Crystal	System	Method	Remark	Result
non-crystalline SiO₂ carrying 4.1 OH per nm² of surface	I atom (in I2Si; bonded to Si; one of 2 alike) of the adsorbed product of the step O-H* + O-SiI3* → (O)2SiI2* + HI (earlier: SiI4 binds at O-H and loses I as HI), coverage = 0.69/nm2	r2SCAN ΔSCF on r2SCAN+rVV10 geometries	not checked against measurements; one small patch, and a learned potential made the glass; the surface is metastable, as it has a lower form; the product may have lower forms	I 3d5/2 core-level shift (CLS) from the line of I bound to Si in gas-phase SiI₄ -0.28 eV; initial-state contribution to the I 3d5/2 core-level shift relative to I bonded to Si in gas-phase SiI₄ -0.03 eV; final-state component ΔE_final of the I 3d5/2 shift from I bonded to Si in SiI₄ gas -0.25 eV
clean In₀.₅Ga₀.₅As(110) slab	I atom (bonded to In of the surface) of reacted SiH2I2 (split into H2ISi (on As) and I (on In)), coverage = 0.69/nm2	r2SCAN ΔSCF on r2SCAN+rVV10 geometries	not checked against measurements; the alloy is an ordered stand-in; other products may be lower	I 3d5/2 core-level shift (CLS) from the line of I bound to Si in gas-phase SiH₂I₂ -2.89 eV; initial-state contribution to the I 3d5/2 core-level shift relative to I bonded to Si in gas-phase SiH₂I₂ -0.90 eV; final-state component ΔE_final of the I 3d5/2 shift from I bonded to Si in SiH₂I₂ gas -1.99 eV
clean (-111) face of ZrO₂ in the monoclinic phase	I atom (bonded to Hf, and to 2 Zr of the surface) of intact adsorbed HfI4, coverage = 0.75/nm2	PBEsol ΔSCF on r2SCAN+rVV10 geometries	not checked against measurements	I 3d5/2 core-level shift (CLS) from the line of I bound to Hf in gas-phase HfI₄ -1.79 eV
adsorbate-free (100) surface of Si₀.₅Ge₀.₅ with p(2×2)-ordered tilted dimers	I atom (bonded to Si) of intact adsorbed SiH2I2, coverage = 0.82/nm2	r2SCAN ΔSCF on r2SCAN+rVV10 geometries	not checked against measurements; one random arrangement of the alloy; at best metastable, as a reacted form is lower; less sure, as electrons probably drifted into a level that the hole pulls down	I 3d5/2 core-level shift (CLS) from the line of I bound to Si in gas-phase SiH₂I₂ -0.94 eV; final-state component ΔE_final of the I 3d5/2 shift from I bonded to Si in SiH₂I₂ gas -1.69 eV
bare (110)-oriented tantalum surface	I atom (bonded to 4 Ta of the surface; one of 2 alike) of reacted SiH2I2 (split into SiH (on Ta), H (on Ta) and 2 × I (on Ta)), coverage = 0.81/nm2	r2SCAN ΔSCF on r2SCAN+rVV10 geometries	not checked against measurements; other products may be lower	I 3d5/2 BE shift (after adding the work function of the surface without adsorbates, reference: I attached to Si in SiH₂I₂ vapor) -1.32 eV; I 3d5/2 BE shift, initial-state part (adsorbate-free surface WF added, reference: I bonded to Si in gas-phase SiH₂I₂) 1.49 eV; I 3d5/2 BE shift due to final-state effects, referenced to I bound to Si in SiH₂I₂ vapor (WF of the adsorbate-free surface added to the BE) -2.81 eV
bare (0001)-oriented ruthenium surface	I atom (bonded to Ti, and to 3 Ru of the surface; one of 2 alike) of intact adsorbed TiI4, coverage = 0.99/nm2	r2SCAN ΔSCF on r2SCAN+rVV10 geometries	not checked against measurements; partly dissociated, with a bond stretched by over 18%; at best metastable, as a reacted form is lower	core-level I 3d5/2 binding-energy shift (relative to I bonded to Ti in gaseous titanium tetraiodide, after adding the adsorbate-free surface's work function) -1.00 eV; initial-state part of the I 3d5/2 shift (relative to I bonded to Ti in gaseous titanium tetraiodide, after adding the adsorbate-free surface's work function) 1.38 eV; final-state (screening) part of the I 3d5/2 shift (relative to I bonded to Ti in gaseous titanium tetraiodide, after adding the adsorbate-free surface's work function) -2.38 eV
hydroxylated wurtzite ZnO(0001), with 5.6 bridging OH per nm²	I atom (bonded to Si) of intact adsorbed SiH2I2, coverage 0.92 per nm²	HSE06 ΔSCF on r2SCAN+rVV10 geometries	not checked against measurements; the slab has an unscreened polarization field; at best metastable, as a reacted form is lower; a bond of the surface opens	I 3d5/2 core-level shift (CLS) from the line of I bound to Si in gas-phase SiH₂I₂ -3.34 eV